First-principles data

PET-OMat-S (machine-learned potential) gives Ti3NiRh2 [P4/mmm] a ΔHf of -0.62 eV per atom. SevenNet-0 (machine-learned potential) gives intermetallic Mg₃VNi₄ [R-3m] a G_VRH of 20.59 GPa, an E_VRH of 58.29 GPa, an elastic stiffness c11 of 158.8 GPa, an elastic stiffness c12 of 105.4 GPa, an elastic stiffness c13 of 81.61 GPa and an elastic stiffness c33 of 179.3 GPa.